Computed values

formula	case	theory	remark	core-level W 4f7/2 binding energy (from the Fermi level, calibrated to one measured line) [eV]	core-level W 4f7/2 binding-energy shift (relative to the substrate's own line) [eV]	initial-state part of the W 4f7/2 shift (relative to the substrate's own line) [eV]	final-state (screening) part of the W 4f7/2 shift (relative to the substrate's own line) [eV]
W(110) with one threefold-site O atom per two top-layer W atoms (2×1 periodicity)	surface W atom (bonded to 2 O and 10 W, and to Cl of the adsorbate; 1.1 Å below the adsorbate-free surface's top heavy atom; one of 2 alike) beside the adsorbed product of the step TiCl4 → TiCl3* + Cl*, coverage 0.88 per nm²	r2SCAN ΔSCF on r2SCAN+rVV10 geometries	its lab check passed, but had no case like this; the product may have lower forms	31.86	0.47	0.56	-0.09